Computed values

amorphous mixed oxide of indium, gallium and zinc in the atomic proportions 1:3:2, Ga atom (with a share of the trapped electrons; neighbours O at 1.88, 1.90 and 2.03 Å; nearest metal Zn at 2.47 Å; 1.57 Å from the defect) at an O vacancy holding one H (charge -1; as H on metal; the missing O was bonded to 1 Ga and 3 Zn; nearest metals Ga at 1.6 Å, Zn at 1.6 Å, Ga at 2.0 Å, Ga at 3.2 Å and Ga at 3.3 Å) by LAK on r2SCAN geometries (remark: such values missed their lab check; a learned potential made the glass; it may ionize in a larger cell; metals trap two of the electrons, and in HSE06 such forms are almost never as stable as charge +1; the sign means little, as η is near 1) -> gallium-71 quadrupolar coupling C_Q -23.1 MHz, quadrupolar asymmetry 0.86
amorphous mixed oxide of indium, gallium and zinc in the atomic proportions 1:4:1, Ga atom (bonded to 4 O at 1.85 to 1.95 Å), non-defective cell, melt-quench realization 2 by HSE06 on r2SCAN geometries (remark: such values missed their lab check; a learned potential made the glass) -> gallium-71 quadrupolar coupling C_Q 20.4 MHz
underdense amorphous InGaZnO4 of density 4.75 g/cm³, Ga atom (bonded to 4 O; 2.81 Å from the defect) at interstitial H (charge -1; as H on metal; nearest metals Ga at 1.6 Å, Ga at 2.0 Å, Ga at 2.8 Å, Zn at 3.3 Å and In at 3.4 Å) by LAK on r2SCAN geometries (remark: such values missed their lab check; a learned potential made the glass; usually not the lowest form at this charge) -> gallium-71 quadrupolar coupling C_Q -19.0 MHz
amorphous Ga2O3, Ga atom (bonded to 4 O; 3.92 Å from the defect) at an O vacancy (charge 0; the missing O was bonded to 4 Ga; nearest metals Ga at 1.5 Å, Ga at 1.8 Å, Ga at 2.3 Å, Ga at 2.3 Å and Ga at 3.4 Å) by LAK on r2SCAN geometries (remark: such values missed their lab check; a learned potential made the glass) -> gallium-71 quadrupolar coupling C_Q -17.8 MHz